DFT results

At the harmonic transition-state theory on optB88-vdW//rev-vdW-DF2 level, CH₃OH* → CH₂OH* + H* on Ru(0001) precovered with 2.9 PF₃/nm² (cell cross-section 1.02 nm^2) (remark: the same calculation in rev-vdW-DF2 missed its lab check on clean surfaces' barriers) shows a log10 of the forward rate constant in s⁻¹ (200 °C) of 4.9, a log10 of the forward rate constant in s⁻¹ (300 °C) of 6.2, a log10 of the forward rate constant in s⁻¹ (400 °C) of 7.1 and a log10 of the backward rate constant in s⁻¹ (300 °C, per site at unit coverages) of 6.5.
At the harmonic transition-state theory on RPBE//rev-vdW-DF2 level, the reaction Mo(acac)3* + O* → Mo(CH3C(O)CC(CH3)O)(acac)2* + OH* on Mo(110) precovered with 6.8 O per nm² (1.75 nm² cell, acac: acetylacetonate) (remark: close to its periodic image, so may depend on the cell's size; may be too fast, as any rise to the separated fragments isn't counted) shows a log10 of the forward rate constant in s⁻¹ (200 °C, per site at unit coverages) of -5.0, a log10 of the forward rate constant in s⁻¹ (300 °C, per site at unit coverages) of -1.6 and a log10 of the forward rate constant in s⁻¹ (400 °C, per site at unit coverages) of 0.8.
According to harmonic transition-state theory on r²SCAN+rVV10//rev-vdW-DF2, the reaction Ir(CH2CHCHCH2)(Cp)* → Ir(CH2CHCHCH2)* + (Cp)* on Ir(211) (remark: the same calculation in rev-vdW-DF2 missed its lab check on barriers; DFT didn't follow the whole path) has a log10 of the forward rate constant in s⁻¹ (200 °C) of 12.3, a log10 of the forward rate constant in s⁻¹ (300 °C) of 12.4, a log10 of the forward rate constant in s⁻¹ (400 °C) of 12.4 and a log10 of the backward rate constant in s⁻¹ (300 °C, per site at unit coverages) of -4.6.
According to harmonic transition-state theory on optB88-vdW//rev-vdW-DF2, the reaction cyclo[CCH2CHCHCCHCHCH]* → cyclo[CCHCHCHCCHCHCH]* + H* on Rh(100) (remark: the same calculation in rev-vdW-DF2 missed its lab check on barriers) has a log10 of the forward rate constant in s⁻¹ (200 °C) of 8.1, a log10 of the forward rate constant in s⁻¹ (300 °C) of 9.0, a log10 of the forward rate constant in s⁻¹ (400 °C) of 9.6 and a log10 of the backward rate constant in s⁻¹ (300 °C, per site at unit coverages) of 6.9.
At the harmonic transition-state theory on optB88-vdW//rev-vdW-DF2 level, the reaction Al(CH3CH(CH2)CH3)3* → Al(CH3CH(CH2)CH3)2* + CH3CH(CH2)CH3* on Al-terminated Ni2Al3(10-11) (remark: the same calculation in rev-vdW-DF2 missed its lab check on barriers) shows a log10 of the forward rate constant in s⁻¹ (200 °C) of 12.5, a log10 of the forward rate constant in s⁻¹ (300 °C) of 12.5, a log10 of the forward rate constant in s⁻¹ (400 °C) of 12.6, a log10 of the backward rate constant in s⁻¹ (300 °C, per site at unit coverages) of 4.4 and a log10 of the reaction probability per collision from the gas (300 °C) of 0.0.
According to harmonic transition-state theory on RPBE//rev-vdW-DF2, the surface dissociation step Al(CH₃)ClF* + * → Al(CH₃)F* + Cl* on Al/Ru-terminated RuAl(110) has a log10 of the forward rate constant in s⁻¹ (200 °C) of 11.2, a log10 of the forward rate constant in s⁻¹ (300 °C) of 11.5, a log10 of the forward rate constant in s⁻¹ (400 °C) of 11.7, a log10 of the backward rate constant in s⁻¹ (300 °C, per site at unit coverages) of 12.6 and a log10 of the reaction probability per collision from the gas (300 °C) of 0.0.